{"formula": "Sn in hcp Ru at the symmetric tilt grain boundary with boundary plane (11-21) and rotation axis [1-100]", "case": "one solute atom per 0.84 nm²", "xc": "DFT (r2SCAN)", "remark": "not checked against measurements; the host has moments that may be an artifact", "FS segregation energy with the solute staying at the site exposed by cleavage, substitutional site in bulk Ru as zero (negative = bound) [eV]": -3.10}